Simulation summary

crystalline NbTa–a-Al2O3 interface, interfacial oxygen 2 nm⁻²; DFT (r2SCAN) (remark: a learned potential made the glass; this method failed its lab check); EWF 3.877 eV
C2/m NbAs2(001) on Cmce KO(111); r²SCAN+rVV10; closest atomic contact across the interface 1.92 angstrom; interface dipole 2.70 eV
Pa-3 PtP2(100) with a P4/nmm PrSF(001) overlayer; r²SCAN+rVV10; separation work 1.61 J m⁻²; closest atomic contact across the interface 2.58 angstrom; interface dipole -0.95 eV
interface of MgSSe (Se fraction 0.6875) with CdS, pseudomorphic on InP(001); HSE06 + SOC; ΔEc (CdS relative to MgS0.3125Se0.6875) -1.277 eV; ΔEv (MgS0.3125Se0.6875 relative to CdS) -0.284 eV; computed Eg(MgS0.3125Se0.6875) 3.653 eV; computed Eg(CdS) 2.092 eV
interface of β-(Al0.375Ga0.625)2O3 with β-Ga2O3, pseudomorphic on β-(Al0.375Ga0.625)2O3(−201); a dielectric-dependent hybrid + SOC (remark: this method failed a lab check: barrier for holes); ΔEv (β-(Al0.375Ga0.625)2O3 relative to β-Ga2O3) -0.139 eV
interface between CuAu(101) and ZnO(10−10) (wurtzite structure); r²SCAN+rVV10 with HSE06 band edges; Schottky barrier to the conduction band 0.52 eV
interface between Au(001) and Ni2Si(101) (Co2Si structure); r²SCAN+rVV10; ideal work of separation (W_sep) 2.91 J m⁻²; metal–substrate work of adhesion Wa (not exceeding 2σ_metal) 2.79 J m⁻²; contact angle θ 0 degrees; interlayer distance at the interface 1.81 angstrom
I41/amd Mg2NF(100) with a P4/mmm TiAl(101) overlayer; r²SCAN+rVV10; closest atomic contact across the interface 1.94 angstrom; interface dipole 1.81 eV
Pca21 HfO2(100) with a Fd-3m Y2Ti2O7(100) overlayer; r²SCAN+rVV10; separation work 2.06 J m⁻²; closest atomic contact across the interface 1.98 angstrom; interface dipole -0.76 eV
I-42d ZnSnAs2(110) on F-43m BeTe(110); r²SCAN+rVV10 with dielectric-dependent hybrid r²SCAN band edges (remark: not checked against measurements); ΔEv (ZnSnAs2 relative to BeTe) 0.51 eV; ΔEc (ZnSnAs2 relative to BeTe) -1.59 eV
largely disordered Lu3Pt–a-ZrO2 interface, interfacial oxygen 4.5 nm⁻²; DFT (r2SCAN) (remark: a learned potential made the glass); work function of the separated electrode 3.420 eV
Ca3Au on InAlAs2(110); DFT (r2SCAN); interfacial energy -1.32 J m⁻²
RuAl on GaN(000-1); r²SCAN with HSE06 band edges (remark: this method failed its lab check); Schottky barrier to the conduction band 1.24 eV; Schottky barrier to the valence band 1.92 eV
interface between AgMg(110) and GaN(10−10) (wurtzite structure); r²SCAN+rVV10 (remark: this method failed its lab check); ideal work of separation (W_sep) 1.59 J m⁻²; metal–substrate work of adhesion Wa (not exceeding 2σ_metal) 1.59 J m⁻²; contact angle θ 63 degrees
BaZr0.75Hf0.25O3/Ba0.5Sr0.5HfO3 on BaZr0.75Hf0.25O3(001); a dielectric-dependent hybrid + SOC (remark: this method failed a lab check: barrier for electrons); ΔEc (Ba0.5Sr0.5HfO3 relative to BaZr0.75Hf0.25O3) 0.563 eV
Pm-3m TlBr(110) with a P21/c La2SiO5(010) overlayer; r²SCAN+rVV10; separation work 0.76 J m⁻²; closest atomic contact across the interface 2.46 angstrom; interface dipole -0.71 eV